{"formula": "ZnGaInO₄", "sg": "P2/m", "case": "silicon substituting for gallium (SiGa), Ga and Zn ordered in rows, charge +1, atom: Ga with 5 O at 1.87 to 2.09 Å, 3.3 Å from the defect", "xc": "r2SCAN ΔSCF", "remark": "such values missed their lab check, which had only other elements", "core-level Ga 2p binding-energy shift (relative to the perfect crystal) [eV]": 0.55, "initial-state part of the Ga 2p shift (relative to the perfect crystal) [eV]": 0.53, "final-state (screening) part of the Ga 2p shift (relative to the perfect crystal) [eV]": 0.02}
{"formula": "CdBa", "sg": "Pm3̄m", "case": "geometry optimized at the r²SCAN level", "xc": "r2SCAN + Boltzmann transport with a constant mean free path", "remark": "this method missed its lab check", "ordinary weak-field Hall coefficient at 295 K (negative if electron-like) [×10⁻¹⁰ m³/C]": 1.84}
{"formula": "CuInP2S6-type monolayer of CuInP2Se6", "case": "uniform polarization reversal at fixed lattice, at the transition state", "xc": "r2SCAN+rVV10", "remark": "not checked against measurements", "Cu-Se distance (Cu with 6 neighbors) [Å]": 2.68, "In-Se distance (In with 6 neighbors) [Å]": 2.79}
{"formula": "gas-phase reaction ReCp(CO)2(PH3) → ReCp(CO)(PH3) + CO", "xc": "a collision-limit estimate on r2SCAN-D4//PBE0-D3(BJ)", "remark": "not checked against measurements; a ground state's spin is unsure", "log10 of an upper bound on the high-pressure rate constant in s⁻¹ (200 °C)": -17.2, "log10 of an upper bound on the high-pressure rate constant in s⁻¹ (300 °C)": -11.0, "log10 of an upper bound on the high-pressure rate constant in s⁻¹ (400 °C)": -6.6}
{"formula": "tetragonal (P42/nmc) ZrO2 with In on 6.25% of the cation sites and compensating vacancies on 1.56% of the O sites", "case": "clamped to the polar phase's (111) plane at -2% biaxial strain, in its own lowest orientation, one quasi-random Zr30In2O63 cell", "xc": "r2SCAN+rVV10", "mean Bader charge of In [e]": 2.01, "mean Bader charge of Zr [e]": 2.69, "mean Bader charge of O [e]": -1.35}
{"formula": "the reaction hfac* + CH3CH2OH* → Hhfac* + CH3CH2O* on Ir(111)", "case": "Hhfac: hexafluoroacetylacetone (enol), hfac: hexafluoroacetylacetonate", "xc": "harmonic transition-state theory on r2SCAN+rVV10//rev-vdW-DF2", "remark": "the same calculation in rev-vdW-DF2 missed its lab check on barriers; a lower minimum lies just before the saddle", "log10 of the forward rate constant in s⁻¹ (200 °C, per site at unit coverages)": 11.7, "log10 of the forward rate constant in s⁻¹ (300 °C, per site at unit coverages)": 11.7, "log10 of the forward rate constant in s⁻¹ (400 °C, per site at unit coverages)": 11.7}
{"formula": "t-phase ZrO₂ (P42/nmc) with 3.12% Ba (cation-site basis) and 1.56% compensating O vacancies (O-site basis)", "case": "in-plane lattice fixed to the polar phase's (111) plane at -2% biaxial strain, most stable orientation of this phase, one Zr₃₁BaO₆₃ special quasirandom structure", "xc": "DFT-r2SCAN", "remark": "not checked against measurements; the tetragonal cell is distorted, and is tetragonal only on average", "shortest edge of the pseudocubic cell [Å]": 5.135, "middle edge of the pseudocubic cell [Å]": 5.137, "longest edge of the pseudocubic cell [Å]": 5.291}
{"formula": "pair of neutral H and Fe atoms in vacuum", "case": "zero of energy at infinitely separated atoms, lowest electronic state obtained", "xc": "scalar-relativistic MP2", "remark": "not checked against measurements", "interaction energy (0.05 Å apart) [eV]": 5223.8, "interaction energy (0.07 Å apart) [eV]": 3308.7, "interaction energy (0.1 Å apart) [eV]": 1960.5, "interaction energy (0.125 Å apart) [eV]": 1384.4, "interaction energy (0.15 Å apart) [eV]": 1028.2, "interaction energy (0.2 Å apart) [eV]": 618.0}
{"formula": "amorphous Si₃N₄ surface with 4.3 NH₂ nm⁻² and 4.3 NH nm⁻²", "case": "reaction Ru(tmm)(CO)3 → Ru(tmm)(CO)2* + CO (Ru(tmm)(CO)3 = tricarbonyl(trimethylenemethane)ruthenium) at a full inhibitor layer of pivalic acid (bound by tBuCOOH + NH2* → C5H9O2* + NH3; 3.4 per nm²), less one molecule per cell,, 1.16 nm² supercell", "xc": "rev-vdW-DF2//r2SCAN+rVV10", "remark": "not checked against measurements; its edge-sharing tetrahedra may be unusually reactive; one patch of a glass that a learned potential made; the slab has a lower form", "reaction energy (from the separated reactants to the adsorbed products) [eV]": 1.31, "reaction energy (from the separated reactants to the separated products) [eV]": 1.31}
{"formula": "gaseous CrOBr", "case": "name: bromooxochromium", "xc": "ωB97M-V//ωB97X-D3(BJ)", "ground-state spin multiplicity": 4}
{"formula": "pristine Pt(111)", "case": "(benzene)(1,3-cyclohexadiene)ruthenium adsorbed, 1.07 nm² supercell, gas pressure 10 Pa", "xc": "transition-state theory on optB88-vdW//r2SCAN+rVV10", "remark": "not checked against measurements; a lower, reacted state exists; its electronic state is in doubt", "log10 of the equilibrium fractional coverage by the intact molecule, ignoring reactions (250 °C)": -0.6}
{"formula": "H-covered Al(110) at a coverage of 4.4 H atoms/nm², starting from the clean surface", "case": "0.90 nm² surface cell", "xc": "r2SCAN+rVV10", "remark": "a rebuilt layer, which a real surface needn't reach; this method missed its lab check on level shifts", "work function [eV]": 4.58, "change in work function from the unmodified surface [eV]": 0.40}
{"formula": "wurtzite AlN", "sg": "P63mc", "case": "Ca on Al's site, charge -1", "xc": "DFT-r2SCAN", "displacement of Ca from the lattice site [Å]": 0.03}
{"formula": "antipolar o-HfO₂ (Pbca) containing 6.25% Gd and 6.25% Sc on a cation basis plus compensating V_O on 3.12% of the O sublattice", "case": "fully relaxed Hf₂₈Gd₂Sc₂O₆₂ supercell, one special quasi-random structure", "xc": "HSE06 on r2SCAN+rVV10 geometries", "remark": "not checked against measurements; 4f levels left out", "theoretical band gap (counting any defect levels) [eV]": 5.59}
{"formula": "P63mc ZnO containing 1.2×10²¹ cm⁻³ of Mo_Zn substitutional defects (2.78% of Zn sites)", "case": "periodically repeated neutral impurity with 3m point symmetry, at the pure host's r2SCAN lattice constants, SOC not included", "xc": "DFT-r2SCAN", "remark": "the same calculation in HSE06 missed its lab check", "theoretical change in the band gap (undoped host with as many electrons in jellium) [eV]": -0.050, "rise of the absorption edge (undoped host with as many electrons in jellium) [eV]": 1.854, "optical effective mass (undoped host with as many electrons in jellium) [m_e]": 0.565, "unscreened plasma energy (undoped host with as many electrons in jellium) [eV]": 2.40}
{"formula": "N₂* → 2 N* on O-precovered Mo(110) (10.7 O/nm²)", "case": "surface cell area 1.12 nm²", "xc": "harmonic transition-state theory on r2SCAN+rVV10//rev-vdW-DF2", "remark": "the same calculation in rev-vdW-DF2 missed its lab check on clean surfaces' barriers; the layer has a lower arrangement that the search missed; the barrier may be far too high, as the path may not begin at the reactant's lowest pose; the layer rearranges into a higher form than its reference, and a lower one may exist", "log10 of the forward rate constant in s⁻¹ (200 °C)": -0.4, "log10 of the forward rate constant in s⁻¹ (300 °C)": 1.7, "log10 of the forward rate constant in s⁻¹ (400 °C)": 3.1, "log10 of the reaction probability per collision from the gas (300 °C, if the layer doesn't block it)": -7.6}
{"formula": "4H-SiC", "case": "boron-carbon pair (B_C–Cᵢ), 4H polytype, charge -1, Cs symmetry, local vibrational mode: the highest of 3 found about its light atoms, shared by the defect's C and B", "xc": "DFT-r2SCAN", "harmonic wavenumber [cm-1]": 1359, "harmonic wavenumber (¹⁰B in place of ¹¹B at the defect's B) [cm-1]": 1397, "harmonic wavenumber (¹³C in place of ¹²C at the defect's C) [cm-1]": 1337}
{"formula": "the reaction CH2C(CH2)NCCH2* → CH2C(CH2)N* + CH2C* on Al-terminated θ-CuAl2(001)", "xc": "optB88-vdW//rev-vdW-DF2", "remark": "not checked against measurements; the surface itself rearranges", "reaction energy (each species adsorbed separately) [eV]": -0.70}
{"formula": "gaseous ZnMe(OEt)", "case": "name: ethoxo(methyl)zinc", "xc": "ωB97M-V//ωB97X-D3(BJ)", "remark": "not checked against measurements", "vertical ionization energy [eV]": 9.27, "adiabatic ionization energy [eV]": 8.87}
{"formula": "gas-phase dissociative electron attachment e⁻ + AlH2(OMe) → AlH(OMe) + H⁻", "xc": "B2GP-PLYP-D3(BJ)//ωB97X-D3(BJ)", "remark": "not checked against measurements", "thermochemical threshold energy at 0 K [eV]": 3.00}
{"formula": "fluorine-terminated m-ZrO₂(1̄11) with a F surface density of 18.0 nm⁻²", "case": "ligand transfer F* + AlCl(CH3)2 → CH3* + AlFCl(CH3), which hands CH3 to a top Zr atom (originally bonded to 5 F and 3 O), 1.33 nm² surface cell", "xc": "r2SCAN+rVV10", "remark": "this method missed its lab check on barriers; a higher saddle may lie on the way; a lower path may exist; the barrier may be largely the molecule's release from another site; the starting site has a lower form; the surface is metastable, as it has a lower form", "activation barrier (from the adsorbed state) [eV]": 1.28, "transition-state energy (relative to the separated reactants) [eV]": -0.17, "reverse barrier (from the adsorbed products) [eV]": 1.01, "overall barrier (largest rise from any state to a later one, desorption included) [eV]": 1.83}
{"formula": "amorphous In2O3", "xc": "DFT-r2SCAN", "remark": "a learned potential made the glass", "mean In-O bond length [Å]": 2.179, "mean coordination number of In": 5.50, "mean coordination number of O": 3.67}
{"formula": "an extra Al atom in amorphous AlN", "case": "charge +3, mean over cells", "xc": "DFT-r2SCAN", "remark": "a learned potential made the glass", "Bader charge of Al (at the transition state of migration) [e]": 2.48, "net spin moment (at the transition state of migration) [μB]": 0, "distance from Al to its nearest atom (at the transition state of migration) [Å]": 1.88, "strain energy of the glass (at the transition state of migration) [eV]": 6.17}
{"formula": "FeTi", "sg": "Pm3̄m", "case": "geometry optimized at the r²SCAN level", "xc": "DFT-r2SCAN", "ballistic conductance per area (across the (001) plane) [×10¹⁵ S/m²]": 0.348, "ballistic conductance per area (across the (110) plane) [×10¹⁵ S/m²]": 0.343, "ballistic conductance per area (across the (111) plane) [×10¹⁵ S/m²]": 0.344}
{"formula": "Rh₃YC", "sg": "Pm3̄m", "case": "geometry optimized at the r²SCAN level", "xc": "DFT-PBEsol", "ballistic conductance per area (across the (001) plane) [×10¹⁵ S/m²]": 0.109, "ballistic conductance per area (across the (110) plane) [×10¹⁵ S/m²]": 0.0956, "ballistic conductance per area (across the (111) plane) [×10¹⁵ S/m²]": 0.0960}
{"formula": "dissociative ionization of gas-phase SiHCl₂Br by electron impact to give SiHClBr⁺ + Cl + 2e⁻", "xc": "ωB97M-V//ωB97X-D3(BJ)", "remark": "not checked against measurements", "thermochemical threshold energy at 0 K [eV]": 12.34}
{"formula": "wz-Al₀.₇₅Sc₀.₂₅N with a cation-site Y concentration of 8.33%", "case": "(0001) epitaxial film, -2% biaxial strain, alloy modeled by one Al₃₂Sc₁₂Y₄N₄₈ SQS, polarization reversal of 48 formula units along the lowest path found without constraints", "xc": "DFT-r2SCAN", "remark": "not checked against measurements", "switching barrier [meV per formula unit]": 65.1}
{"formula": "Pca2_1 HfO₂ (101) slab in vacuum (4 cation layers)", "case": "[001] polar axis, 1×2 in-plane supercell, 1 extra O²⁻ on the positive surface and 1 missing from the negative surface per 73 Å²", "xc": "PBEsol on r2SCAN+rVV10 geometries", "remark": "not checked against measurements; it may have no barrier to the lower form; only metastable", "surface energy (mean of both faces) [J/m²]": 1.74, "energy relative to the bulk monoclinic (P21/c) phase [meV per cation]": 1050.4, "energy change from the bare film (per pair of charges put on the faces, negative if favorable) [eV]": -0.580, "vacuum level at the polarization's positive face minus that at its negative face [eV]": 0.00}
{"formula": "antipolar orthorhombic (Pbca) ZrO2 with Y on 3.12% of the cation sites and F on 1.56% of the anion sites", "case": "stress-free, one quasi-random Zr31YO63F cell", "xc": "DFT-r2SCAN", "remark": "not checked against measurements", "energy relative to the polar Pca21 phase [meV per formula unit]": -8.7}
{"formula": "FSG dielectric (SiOF) with [F] = 7 at.% (Si₃₆F₈O₆₈)", "case": "reaction Si-F + NH3 → Si-NH2 + HF of one molecule with one Si-F bond, at one 1.58 Å bond picked for a low transition state, with the attacked Si bonded to F at 1.58, O at 1.60, O at 1.61 and O at 1.62 Å, and the leaving F to Si at 1.58 Å, the 1st of 2 such, with the molecule beside it, before it reacts", "xc": "r2SCAN+rVV10", "remark": "the glass is a bond-switching model", "Bader charge of the attacked Si [e]": 3.27, "Bader charge of the leaving F [e]": -0.86, "Bader charge of the molecule's N [e]": -1.32, "Bader charge of the transferred H [e]": 0.45}
{"formula": "GeSi3", "sg": "P-4m2", "case": "I on Ge's site, an ordered alloy", "xc": "DD-RSH-CAM", "remark": "this method missed its lab check", "lowest stable charge [e]": 0.00}
{"formula": "bare Si(100), with buckled dimers (p(2×2))", "case": "I atom (bonded to Si, and to Si of the surface) of intact adsorbed SiI4, coverage 0.85 per nm²", "xc": "PBEsol ΔSCF on r2SCAN+rVV10 geometries", "remark": "its lab check passed, but had no case like this; at best metastable, as a reacted form is lower", "core-level I 3d5/2 binding energy (from the vacuum level of the adsorbate-free surface, calibrated to one measured line) [eV]": 625.52}